Calculated properties

formula & system & functional & remark & net number of Ni atoms deposited per unit area per cycle at 100 °C [atoms/nm²] \\
\hline
ABC-type thermal ALD of Ni on Ni(111) (A = Ni(acac)2, B = HI, C = H$_2$) & doses: 10 Pa for 2 s then 100 Pa for 10 s then 100 Pa for 10 s, with 5 s purges, acac: acetylacetonate & a mean-field microkinetic model on r2SCAN+rVV10//rev-vdW-DF2 (worse than guessing on published processes) & this model missed its lab check; the model has no sink for the precursor's carbon, so any that stays limits growth; no growth of Ni; that may be false, as this functional puts deposition too far uphill & 0.00 \\